First-principles data

| Compound | Space group | System | Functional | Remark | Result |
|---|---|---|---|---|---|
| Pt segregant at the Σ3 (112)[1-10] STGB in bcc Mo | - | 0.73 nm² per solute atom | r2SCAN meta-GGA | this method missed its lab check | ΔE_seg for the most stable segregation site, bulk Mo substitutional reference (negative = attractive) -0.62 eV |
| gas-phase reaction TiEt → Ti + Et | - | - | PBE0-D3(BJ) | a ground state's spin is unsure | BDE_298 217.7 kJ/mol; reaction entropy at 298 K and 1 bar 126 J/(mol K) |
| single gas-phase pair of neutral Ti and I atoms | - | minimum-energy electronic state among those found | scalar-relativistic r2SCAN | - | energy gap between the two lowest electronic configurations found at 0.25 Å 0.55 eV; energy gap between the two lowest electronic configurations found at 0.3 Å 0.87 eV; energy gap between the two lowest electronic configurations found at 0.35 Å 0.82 eV; energy gap between the two lowest electronic configurations found at 0.4 Å 0.10 eV; energy gap between the two lowest electronic configurations found at 0.6 Å 0.52 eV; energy gap between the two lowest electronic configurations found at 0.7 Å 0.45 eV |
| amorphous SiBCN with 8 at.% H (Si28B24N54C8H10 model) | - | reaction B-N + H2 → B-H + H-N of one molecule with one B-N bond, at one 1.46 Å bond picked for a low transition state, with the attacked B bonded to 1 N and 2 C, and the leaving N to 1 B and 2 Si at angles of 98° and 130° to the bond, before the molecule comes | r2SCAN+rVV10 | the glass is a bond-switching model | q_Bader(attacked B) 1.93 e; Bader charge q(N) of the leaving atom -2.31 e |
| Si-doped polar orthorhombic Hf0.5Zr0.5O2 (Pca2₁) with Si on 6.25% of cation sites | - | (001) film, biaxial strain ε = -3%, one quasi-random cation arrangement in a Hf15Zr15Si2O64 cell | HSE06 on r2SCAN+rVV10 geometries | not checked against measurements | theoretical E_gap (counting any defect levels) 5.60 eV |
| osmium | #194 | free-standing (0001) slab, 1.08 nm thick,, 5-monolayer film, J ∥ [11-20], 300 K | RPBE on rescaled r2SCAN geometries | not checked against measurements | Sharvin conductance per unit width 21.9 G₀/nm; ballistic conductance per unit cross-sectional area 1.56 ×10¹⁵ S/m²; area-normalized ballistic conductance relative to bulk 1.33; electrical conductivity normalized to the bulk value for the same constant relaxation time 1.08 |
| cyclo[CH(SiCl3)CHCHCHCH]* → Cp* + SiCl3* on Ni-terminated δ-Ni2Si(100) (* = adsorbed, axes b < a < c) | - | - | r2SCAN+rVV10//rev-vdW-DF2 | the same calculation in rev-vdW-DF2 missed its lab check | activation barrier relative to the adsorbed reactant 1.42 eV; E_TS − E(gas-phase reactant) -1.03 eV |
| SrTiO3 with the perovskite structure | - | stress-free, space group Cc | r2SCAN+rVV10 | not checked against measurements; its symmetry isn't settled | effective coordination number (ECN) of titanium 5.9; maximum displacement of titanium atoms from their ideal sites 0.06 Å; maximum displacement of oxygen atoms from their ideal sites 0.13 Å |